{"formula": "Zn2SnSe4", "sg": "I-42m", "xc": "r2SCAN+rVV10", "effective mass of conduction electrons within the a–b plane [m₀]": 0.18, "conduction-band effective mass along c [m₀]": 0.26}
{"formula": "Sr2YCu3O6", "sg": "P4/mmm", "xc": "r²SCAN", "effective mass of conduction electrons within the a–b plane [m₀]": 0.68, "conduction-band effective mass along c [m₀]": 13}
{"formula": "NaOsCl6", "sg": "P42/m", "xc": "r2SCAN+rVV10", "effective mass of conduction electrons within the a–b plane [m₀]": 11, "conduction-band effective mass along c [m₀]": 5.0}
{"formula": "C16H14N4O2", "sg": "P-1", "xc": "r2SCAN+rVV10", "electron effective mass at 6° from the b axis [m₀]": 10}